Simulation summary

CH3OH(ads) → CH3(ads) + OH(ads) on mixed-terminated (Al/Co) CoAl(110); rev-vdW-DF2 (remark: not checked against measurements); energy of reaction with all species adsorbed separately: -1.26 eV
HZO (space group Pc, No. 7), N_i center, polar orthorhombic phase, Hf and Zr in alternate (001) planes, charge +2, spin 1/2, about C1 symmetry, nucleus: Hf with 7 O at 2.07 to 2.30 Å, 3.09 Å from the atom with the most spin; HSE06 (remark: the isotropic part lacks core polarization); smallest-magnitude principal value of the ¹⁷⁷Hf hyperfine tensor: 21.0 MHz; principal component of A(¹⁷⁷Hf) with the second-largest magnitude: 21.1 MHz; ¹⁷⁷Hf A-tensor eigenvalue of largest magnitude: 30.7 MHz
R3m InGaZnO4 with 11.1% of the Zn atoms replaced by Sb (1.4×10²¹ cm⁻³), crystal with Ga and Zn in separate layers, periodic array of neutral dopants, at the undoped r2SCAN lattice, no spin-orbit coupling; HSE06 on r2SCAN geometries (remark: not checked against measurements); height of the Fermi level above the conduction band bottom: 0.963 eV
nitrogen substituting for oxygen in amorphous indium gallium zinc oxide (In:Ga:Zn = 3:1:2); HISS (remark: a learned potential made the glass; not checked against measurements, and a related check on crystals missed; a single hole may be bound too weakly); standard deviation over sites of the effective correlation energy U: 1.12 eV
a-In–Ga–Zn–O with cation ratio In:Ga:Zn = 1:4:1, Ga atom (neighbours O at 1.80, 1.87, 1.88 and 2.01 Å; nearest metal Ga at 3.13 Å; 3.59 Å from the defect) at an O vacancy (charge +1; the missing O was bonded to 3 Ga; nearest metals Ga at 1.8 Å, Ga at 2.0 Å, Ga at 2.2 Å, Zn at 2.9 Å and Ga at 2.9 Å); r2SCAN (remark: not checked against measurements; a learned potential made the glass; it may ionize in a larger cell; this method's Ga and In couplings were 30 to 70% too small in two measured radicals; the isotropic part lacks core polarization; this form is never the stable one in HSE06); isotropic hyperfine parameter for ⁶⁹Ga: 122 MHz; ⁶⁹Ga principal hyperfine coupling (smallest in magnitude): 120 MHz; gallium-69 principal hyperfine parameter A of intermediate magnitude: 120 MHz; ⁶⁹Ga hyperfine principal value (largest in magnitude): 126 MHz
ZrTi2Ga4 (space group I4/mmm, No. 139), r2SCAN structure; LAK + Boltzmann transport with a constant mean free path (remark: the same calculation in r2SCAN missed its lab check; so anisotropic that a polycrystal's value can lie far from the mean); normal Hall coefficient at 295 K (low field along a, negative for n-type conduction): 3.02 ×10⁻¹⁰ m³/C; low-field ordinary Hall coefficient R_H at 295 K for B ∥ c: 1.49 ×10⁻¹⁰ m³/C; orientationally averaged weak-field ordinary Hall coefficient at 295 K: 2.51 ×10⁻¹⁰ m³/C
h-boron nitride (space group P6_3/mmc, No. 194), H_i-v_B complex, at the measured lattice, charge 0, spin 1, about C2v symmetry, nucleus: N with 3 B at 1.44 to 1.45 Å, 2.36 Å from the atom with the most spin, mean of 2 alike, the higher in isotropic coupling's size of 2 such; PBEsol on HSE06 geometries (remark: the sign means little, as η is near 1); ¹⁴N quadrupole coupling constant e²qQ/h: 0.37 MHz
(0001) face of ruthenium with 25% of its hcp hollows filled by oxygen in a 2×2 superstructure, surface O atom (bonded to 3 Ru, and to Mo of the adsorbate; 0.1 Å above the adsorbate-free surface's top heavy atom) beside reacted MoOCl4 (split into Cl3MoO (on O and Ru) and Cl (on Ru)), coverage 0.99 per nm²; r2SCAN ΔSCF on r2SCAN+rVV10 geometries (remark: its lab check passed, but had no case like this; other products may be lower); oxygen 1s electron binding energy below the Fermi level after calibration against a single experimental peak: 530.31 eV
amorphous Ta2O5 with 4.7 OH per 100 Å² of surface, tricarbonyl(2,3-dimethylbutadiene)ruthenium adsorbed, 1.27 nm² cell; ωB97M-V//r2SCAN+rVV10 (remark: not checked against measurements; one patch of a glass that a learned potential made; the slab has a lower form); adsorption energy for molecular (undissociated) adsorption, negative if favorable: -1.20 eV
reaction ScCpCl* → ScCl* + (Cp)* on Al/Sc-terminated Al3Sc(111); optB88-vdW//rev-vdW-DF2 (remark: the same calculation in rev-vdW-DF2 missed its lab check; DFT didn't follow the whole path); E_a from the adsorbed reactant: 1.67 eV
α-GeSe (space group Pnma), Ta on Ge's site; r2SCAN+rVV10 with HSE06 band edges (remark: unreliable, as a larger cell changes the relaxation energy greatly); mean energy of the phonons coupled to electron capture by a center of charge +1: 9 meV
the gas-phase ion-pair formation e⁻ + SOF → SO⁺ + F⁻ + e⁻; ωB97M-V//ωB97X-D3(BJ) (remark: not checked against measurements); thermodynamic threshold energy at 0 K: 10.67 eV
the gas-phase dissociation HfCl3(NSi2H6)⁻ → HfCl3⁻ + NSi2H6; ωB97M-V//ωB97X-D3(BJ) (remark: not checked against measurements); dissociation energy at 0 K: 4.68 eV
(001)-(2×1) surface of Si0.75Ge0.25, hydrogen-terminated away from the reaction site, reaction SiHCl3(g) → SiHCl2* + Cl* (dissociative adsorption) at the two atoms of one dimer (bare Si and bare Si), 2.41 nm² cell; HSE06-D3(BJ)//r2SCAN+rVV10 with a ωB97M-V cluster correction (remark: r2SCAN+rVV10 missed its lab check on barriers; one random arrangement of the alloy); energy barrier measured from the adsorbed state: 0.21 eV; transition state energy with respect to the isolated reactants: -0.28 eV; barrier for the reverse reaction: 2.30 eV; overall energy barrier (largest rise from any state to a later one): 0.21 eV
α-cristobalite SiO2(101) with 4.9 Si-CH3 per nm², O atom (in O2; bonded to O, and to Si of the surface) of reacted O2 (turned into CH3O2 (with CH3 from the slab, on Si)), coverage 0.61 per nm²; r2SCAN on r2SCAN+rVV10 geometries (remark: other products may be lower); initial-state Bader charge of O (no core hole): -0.84 e; Bader atomic charge q(O) in the core-hole final state, hole charge counted: -0.47 e; adsorbate's uptake of Bader electrons in response to core ionisation (overstates the charge transfer): 0.37
gaseous RuCl2(NH2)⁻, triplet, anion of: amidodichlororuthenium; ωB97M-V//ωB97X-D3(BJ); electronic spin-state splitting E_quintet − E_triplet: 0.21 eV
PZT 50/50 (space group R3m, No. 160), Ta_i center, in the growth that favours it most, with chemical potentials relative to the elements of -5.25 eV for Ta; r2SCAN with HSE06 band edges (remark: a lower state may be missing; the guest may have taken a host atom's site; an unsure finite-size correction; not checked against measurements); defect formation energy at the valence band maximum (q = +5): -7.08 eV; defect formation energy E^f for a mid-gap Fermi level: 2.62 eV
[Si(H2SiO4)(H3SiO4)(OH)2]⁻ in aqueous solution, tetrahedral, singlet, ligand bound by 2 O, protonated at O ×5; ligand, in any protonation state: silicate; ωB97M-V/SMD//B3LYP-D4 with 12 explicit outer waters; sum of IAO charges on the outer-shell water molecules: -0.01 e
shorted capacitor of wurtzite Al0.67Sc0.33N (0001) on Ti-ended TiN(111) and under Al(111), 8 cation planes thick, ordered alloy with zigzag chains of the rarer cation, rock-salt TiN and fcc Al strained to fit the film, abrupt single-domain model, polarized toward the top interface; RPBE on r2SCAN+rVV10 geometries (remark: not checked against measurements; the bottom electrode is strained by up to 5.6%); out-of-plane electric field E_z inside the film (negative if antiparallel to P): 2.4 MV/cm
bromine-doped 2H-WS2 (P63/mmc) at a doping concentration of 2.3×10²¹ cm⁻³ (6.25% of S sites), bulk layered crystal, periodic array of neutral dopants, at the undoped r2SCAN+rVV10 lattice, no spin-orbit coupling; LAK on r2SCAN+rVV10 geometries (remark: not checked against measurements); energy of the conduction valley at 0.25 of the way from K to H relative to the band edge (undoped host): 0.162 eV; change on doping in the energy of the conduction valley at 0.25 of the way from K to H relative to the band edge: 0.251 eV
Pca2₁ ZrO2 with 6.25% Sc on cation sites, compensated by vacancies on 1.56% of O sites, (001) film at 0% biaxial strain, one quasi-random Zr30Sc2O63 cell; r2SCAN+rVV10; average dynamical charge of Sc, Born (transverse): 3.95 e; average dynamical charge of Zr, Born (transverse): 5.35 e; average dynamical charge of O, Born (transverse): -2.67 e
amorphous-phase AlN, one Ne atom, at one cell's bottleneck, in a ring of 4 Al and 4 N atoms, centred 1.68 Å from the nearest atom of the undisturbed glass, closest contact Ne to Al 2.04 Å; rev-vdW-DF2 on r2SCAN+rVV10 geometries (remark: not checked against measurements; a learned potential made the glass; bonds of the glass change); permeation activation energy E_P (maximum along the most favorable pathway through the glass, measured from the free gas): 3.92 eV; diffusion barrier (highest point on the lowest-barrier path through the glass, relative to the lowest-energy site): 2.60 eV
CHNH* dissociation to HCN* + H* at the (110) surface of molybdenum; harmonic transition-state theory on rev-vdW-DF2 (remark: this method missed its lab check on barriers); log10 of the forward rate coefficient in s⁻¹ at 200 °C: 3.7; log10 of the forward rate coefficient in s⁻¹ at 300 °C: 5.4; log10 of the forward rate coefficient in s⁻¹ at 400 °C: 6.6; log₁₀(k_−1/s⁻¹), reverse step, per site with θ = 1 for each reacting adsorbate, T = 300 °C: -1.6
gas-phase ion-pair formation e⁻ + Ru(CO)3(CNMe) → Ru(CO)3⁺ + CNMe⁻ (as loosely held pieces) + e⁻, CNMe: methyl isocyanide; r2SCAN-D4//ωB97X-D3(BJ) (remark: not checked against measurements); thermodynamic threshold energy at 0 K: 9.92 eV